Computed values

amorphous InGaZnO4 (a-InGaZnO4), O atom (bonded to 3 In and 2 Ga; 2.80 Å from the defect) at an O vacancy holding one H (charge -1; as H on metal; the missing O was bonded to 2 In, 1 Ga and 1 Zn; nearest metals In at 2.1 Å, Ga at 2.1 Å, Zn at 2.2 Å, In at 2.3 Å and Zn at 3.3 Å); r²SCAN (remark: not checked against measurements; a learned potential made the glass; it may ionize in a larger cell; metals trap two of the electrons, and in HSE06 such forms are almost never as stable as charge +1; without the cell's charged background, about 0.2 eV higher per unit of positive charge; with the core hole its sign may differ); ΔEB(O 1s, initial state) with respect to the pristine-film O average: 0.47 eV; change in the atom's initial-state O 1s binding energy on introducing the defect: 0.02 eV
F on O's site in amorphous In-Ga oxide (In:Ga = 2:1), at an O site originally bonded to Ga at 1.87 Å, Ga at 1.89 Å, In at 2.41 Å, In at 2.47 Å, Fermi level at the conduction band minimum, against ½F2 and ½O2; DD-PBE0 (remark: a learned potential made the glass; not checked against measurements; one site in one model); formation energy of the defect in the +1 charge state: 0.05 eV; formation energy of the defect in the -1 charge state: 0.29 eV
Co-doped monoclinic ZrO2 (P21/c) with Co on 3.12% of cation sites and charge-compensating vacancies on 1.56% of O sites, cell and ions relaxed to zero stress, single Zr31CoO63 SQS cell; r2SCAN+rVV10; mean BEC of Co: 2.25 e; mean BEC of Zr: 5.28 e; mean BEC of O: -2.64 e
P42/nmc-phase HfO2 whose cation sites are 9.38% Co and whose O sites are 4.69% vacant, the vacancies compensating the dopant, cell and ions relaxed to zero stress, single Hf29Co3O61 SQS cell; HSE06 on r2SCAN+rVV10 geometries (remark: not checked against measurements; the tetragonal cell is distorted, and is tetragonal only on average); E_HOMO − E_HOMO(polar Pca2_1 phase), anion-aligned: 0.20 eV; conduction-band offset relative to the polar Pca21 phase (anion-aligned): 0.74 eV
Zn-Zr co-doped wurtzite AlN with 4.17% Zn and 4.17% Zr on the cation sites, cell and ions relaxed to zero stress, one Al44Zn2Zr2N48 SQS cell, single ferroelectric domain; PBEsol (remark: not checked against measurements); stiffness coefficient C11: 355 GPa; stiffness coefficient C12: 138 GPa; stiffness coefficient C13: 113 GPa; stiffness coefficient C33: 323 GPa; stiffness coefficient C44: 103 GPa
a free-standing (001) film of 10 cation layers cut from α-PbO2-type (Pbcn) GeO2, indexed on a 4.3 × 5.3 × 4.8 Å cell, bare; r2SCAN+rVV10 (remark: not checked against measurements; the k-mesh can miss a band edge); ionization energy averaged over both surfaces: 7.92 eV; χ (mean of both faces): 5.21 eV; calculated VBM–CBM gap (counting any surface states): 2.71 eV
gaseous Al(SiH3)2, name: bis(silyl)aluminium; CCSD(T)//ωB97X-D3(BJ) (remark: not checked against measurements); IP_vert: 7.20 eV; adiabatic IP: 6.36 eV; EA (adiabatic): 1.88 eV; first VDE of the corresponding monoanion: 2.39 eV
amorphous SiO2 with 4.1×10¹⁴ OH/cm², reaction O-H* + HfCp(OMe)3 → O-Hf(OMe)3* + CpH (HfCp(OMe)3 = (cyclopentadienyl)trimethoxohafnium), 1.45 nm² periodic slab model; HSE06-D3(BJ)//r2SCAN+rVV10 (remark: r2SCAN+rVV10 missed its lab check on barriers; one patch of a glass that a learned potential made; the reference surface relaxed to a lower form; the slab has a lower form); ΔETS (vs. separated reactants): -0.25 eV
Hf(NH3)F4 on the mixed hafnium/nitrogen-terminated HfN (100) surface; rev-vdW-DF2 (remark: this method missed its lab check; the program warned about an electronic state); E_form using solid Hf and HF, NH3 and H2 gases as references: -10.83 eV
MoCp(CO)(NO) adsorbed on Mo(321); r2SCAN+rVV10//rev-vdW-DF2 (remark: the same calculation in rev-vdW-DF2 missed its lab check; some starts fell apart, so it may be short-lived); ΔE_form, energy zero set by solid Mo and CH4, H2O, NH3 and H2 gases: 5.43 eV
an O vacancy in amorphous In-Ga oxide (In:Ga = 1:1), 180-atom sample no. 2; HSE06 (relaxed in HSE06) + transition-state theory with r2SCAN prefactors (remark: a learned potential made the glass; not checked against measurements; corrected for the glass's own relaxation); log10 of the defect diffusion coefficient in cm²/s for charge state +2 at 100 °C: -17.1; log10 of the defect diffusion coefficient in cm²/s for charge state +2 at 200 °C: -13.8; log10 of the defect diffusion coefficient in cm²/s for charge state +2 at 300 °C: -11.7; log10 of the defect diffusion coefficient in cm²/s for charge state +2 at 400 °C: -10.3
amorphous HfO2 with 6.7×10¹⁴ OH/cm², inhibitor layer of ethanethiol (bound by EtSH + OH* → C2H5S* + H2O), 1.19 nm² periodic slab model; HSE06-D3(BJ)//r2SCAN+rVV10 (remark: r2SCAN+rVV10 missed its lab check on layers' densities and losses; one patch of a glass that a learned potential made); maximum coverage before sites run out or added molecules gain over 0.5 eV less than the first: 3.3 molecules per nm²
Ti(CH3CH(CH3)O)4(NH3) adsorbed on N/Ti-terminated TiN(100); rev-vdW-DF2; adsorbate net charge from Bader charge analysis: -0.84 e; Δφ on adsorption at 1.34 nm² per adsorbate: -1.17 eV; highest harmonic wavenumber of the adsorbate: 3463 cm-1
a-InGaZnO (In:Ga:Zn = 4:2:3), In atom (bonded to 6 O; 2.92 Å from the defect) at interstitial H (charge -1; as H on metal; nearest metals Zn at 1.6 Å, In at 2.1 Å, In at 2.9 Å, In at 3.0 Å and In at 3.1 Å); r²SCAN (remark: such values missed their lab check, which had only other elements; a learned potential made the glass; usually not the lowest form at this charge); nuclear quadrupole interaction constant C_Q(¹¹⁵In): -123 MHz; asymmetry parameter of the nuclear quadrupole interaction: 0.77
amorphous Si3N4 with 4.3 NH2 and 4.3 NH per nm², O atom (in C9H10O2Ru; bonded to C, and to Si of the surface) of reacted RuCpEt(CO)2 (inserted into a surface Si-N bond), coverage 0.86 per nm²; HSE06 ΔSCF on r2SCAN+rVV10 geometries (remark: not checked against measurements; one small patch, and a learned potential made the glass; the surface is metastable, as it has a lower form; other products may be lower); core-level O 1s binding-energy shift (relative to O bonded to C in gaseous RuCpEt(CO)2): -2.87 eV
polar orthorhombic (Pca21) ZrO2 with Y on 12.5% of the cation sites and compensating vacancies on 3.12% of the O sites, with the dopants filling adjacent cation planes in turn, normal to the polar phase's a axis, stress-free, Zr28Y4O62 cell, single domain, axis 1 the long one and 3 along the polarization as counted from fluorite; LDA (remark: not checked against measurements; the polar phase is strongly distorted); piezoelectric modulus e33: -0.68 C/m2; piezoelectric modulus e31: -0.20 C/m2; piezoelectric modulus e32: -0.78 C/m2; piezoelectric modulus e15: 0.09 C/m2; piezoelectric modulus e24: 0.93 C/m2
P substituting for Ti at the coincidence interface of C54 TiSi2(001) with Ti-terminated TiN(111), one solute atom per 1.38 nm², matched at 7:19 surface cells, rotated by 4.2°, TiN strained by -3.1% and -3.6%, with a the shortest axis and c the longest; RPBE (remark: the same calculation in r2SCAN missed its lab check; an idealized interface, with no sites tried inside the TiN; the host has moments that may be an artifact; the interface was relaxed in a higher electronic state; the conductor would break within itself first); effect of solute on work of separation, per solute atom, Rice-Wang (positive = cohesion-enhancing, negative = embrittling), TiSi2-side fracture surface carrying the solute: -1.14 eV
a-InGaZnO (In:Ga:Zn = 2:3:1), Ga atom (bonded to 4 O; 3.74 Å from the defect) at an O vacancy holding one H (charge -1; as H on metal; the missing O was bonded to 2 In and 1 Ga; nearest metals Ga at 1.8 Å, In at 2.2 Å, In at 2.2 Å, Ga at 3.4 Å and In at 3.5 Å); LAK on r2SCAN geometries (remark: such values missed their lab check; a learned potential made the glass; it may ionize in a larger cell; metals trap two of the electrons, and in HSE06 such forms are almost never as stable as charge +1; includes a lasting rearrangement of the glass; the sign means little, as η is near 1); ⁷¹Ga quadrupole coupling constant (C_Q): 8.9 MHz
initially clean (10-10) surface of GaN after 1.0 N per nm² have each been replaced by 3 Cl, removal of one surface atom as GaCl3(g), in-plane supercell area: 0.99 nm2; rev-vdW-DF2//r2SCAN+rVV10 (remark: not checked against measurements; an upper bound); removal energy of the most easily removed site found, with surface species providing any ligands: 5.05 eV
β-gallium oxide in C2/m, No. 12, Co dopant on a Ga site, neutral defect on the octahedrally coordinated Ga site, orientation-averaged; r2SCAN + T-matrix and Boltzmann transport (remark: this method missed its lab check); defect concentration for a 10% reduction in lattice thermal conductivity at 300 K: 3.1e+20 cm⁻³
the (30-32)[1-210] symmetric tilt grain boundary in hcp Ti; PBEsol (remark: the same calculation in r2SCAN missed its lab check; may depend on the cell's size); EGB: 0.590 J/m2
cubic iridium in Fm-3m, No. 225, Ti solute–vacancy exchange jump into a neighboring Ir site, jump distance 2.72 Å, fractional displacement (0, 0.5, 0.5); RPBE + a wind-force scattering model (remark: the same calculation in r2SCAN missed its lab check; its sign is often wrong in transition metals); electromigration wind-force coefficient K, Z*_wind × ρ, with j parallel to the jump vector (negative = force in the direction of electron flow): 96 uOhm cm
amorphous Ta2O5 with 4.7×10¹⁴ OH/cm², reaction aniline → NHPh* + H* (by N-H scission), in-plane cell area 1.27 nm², pressure of the gas 10 Pa; transition-state theory on r2SCAN+rVV10 (remark: this method missed its lab check on sticking probabilities; one patch of a glass that a learned potential made; the slab has a lower form; with estimated vibrations); log10 of the frequency factor for reaction of the adsorbed molecule in s⁻¹ at 250 °C: 12.6; log10 of the first-order rate constant for reaction of the adsorbed species, in s⁻¹, at 250 °C: 0.4
dissociative electron attachment to gas-phase Pd(PF3)3 forming PF3⁻ and Pd(PF3)2; r2SCAN-D4//ωB97X-D3(BJ) (remark: not checked against measurements); thermochemical threshold at 0 K: 1.31 eV